DFT results

| Compound | System | Theory | Remark | Result |
|---|---|---|---|---|
| a Si vacancy with added 4 H near the interface of HfO2/SiO2 on Si0.75Ge0.25(001) strained to Si | 3.1 Å into the Si0.75Ge0.25 from interface 1, the upper (001) face of Si0.75Ge0.25 against SiO2 | DFT-r2SCAN | one site in one model; this method missed its lab check | length of the Si-H bond, charge 0 1.475 Å; harmonic-approximation Si-H stretch wavenumber ν̃ at q = 0 2267 cm^-1; anharmonic Si-H stretch wavenumber, charge state 0 2199 cm^-1; harmonic Si-D stretch wavenumber at charge state 0 1631 cm^-1; anharmonic Si-D LVM wavenumber, q = 0 1596 cm^-1 |
| O vacancy with added H near the interface of SiO2 on relaxed Si0.5Ge0.5(001) | 0.0 Å into the amorphous SiO2 from interface 1 | DFT-r2SCAN | one site in one model; this method missed its lab check | length of the Si-H bond, charge -1 1.512 Å; harmonic-approximation Si-H stretch wavenumber ν̃ at q = -1 2013 cm^-1; anharmonic Si-H stretch wavenumber, charge state -1 1937 cm^-1; harmonic Si-D stretch wavenumber at charge state -1 1448 cm^-1; anharmonic Si-D LVM wavenumber, q = -1 1409 cm^-1 |
| Si DB (N_3 back-bonds) with added H, Si3N4 on polar GaN, near-interface | 1.0 Å into the amorphous Si3N4 from interface 2, the N face, (000-1), of GaN against Si3N4 | DFT-r2SCAN | one site in one model; this method missed its lab check | length of the Si-H bond, charge 0 1.477 Å; harmonic-approximation Si-H stretch wavenumber ν̃ at q = 0 2226 cm^-1; anharmonic Si-H stretch wavenumber, charge state 0 2155 cm^-1; harmonic Si-D stretch wavenumber at charge state 0 1601 cm^-1; anharmonic Si-D LVM wavenumber, q = 0 1565 cm^-1 |